Computed values

formula & space group & functional & remark & theoretical band gap [eV] \\
\hline
SrIrO4 & Cmc21 & HSE06 hybrid DFT & - & 1.38 \\
Ca₃NTe & Pm-3m, No. 221 & HSE06 hybrid DFT & - & 0.00 \\
CsInH & R-3m & HSE06 hybrid DFT & - & 0.00 \\
CsLiMnCl₆ & P312, No. 149 & r2SCAN+U+rVV10 & - & 1.40 \\
CrCoRuGa & F-43m & HSE06 hybrid DFT & - & 0.16 \\
Rb2LiPa2Se6 & C2/m & HSE06 hybrid DFT & - & 1.03 \\
SrCa₂VF₈ & P2/m, No. 10 & HSE06 hybrid DFT & - & 3.60 \\
SrCaSn & P-62m, No. 189 & r2SCAN meta-GGA & - & 0.16 \\
Sr4N2S & Cmcm & HSE06 hybrid DFT & - & 1.32 \\
ZnGeP & C2/m, No. 12 & HSE06 hybrid DFT & - & 0.46 \\
C₁₀H₈N₆Se₂Zn & C2/c, No. 15 & r2SCAN+rVV10 & - & 2.51 \\
NaCuRe₂O₈ & C2/m, No. 12 & r2SCAN meta-GGA & - & 1.18 \\
SrIn₂Te₂Se₂ & Cccm, No. 66 & r2SCAN+rVV10 & - & 1.73 \\
C₁₀H₈Cl₂Cu₂N₂ & P-1, No. 2 & HSE06 hybrid DFT & - & 2.53 \\
HoCuPb & P6₃mc, No. 186 & HSE06 hybrid DFT & 4f levels left out & 0.00 \\
MnZrTe₄ & P2/m, No. 10 & HSE06 hybrid DFT & - & 0.00 \\
Rb₂ErInI₆ & R-3, No. 148 & HSE06 hybrid DFT & 4f levels left out & 3.23 \\
Fe2PtAl & P4/mmm & r2SCAN meta-GGA & - & 0.00 \\
Cs₂PbPoSe & P2₁/m, No. 11 & r2SCAN+rVV10 & - & 1.18 \\
K₂SeF₆ & P-3m1, No. 164 & HSE06 hybrid DFT & - & 5.26 \\
Ir5Ga2Si & Pbam & r2SCAN meta-GGA & - & 0.00 \\
BaCa₂Au & Immm, No. 71 & r2SCAN meta-GGA & - & 0.00 \\
RbBiCr₄O₁₄ & P2₁/c, No. 14 & r2SCAN meta-GGA & - & 2.45 \\
Ag₄MgF₆ & P4/mnc, No. 128 & HSE06 hybrid DFT & - & 2.66 \\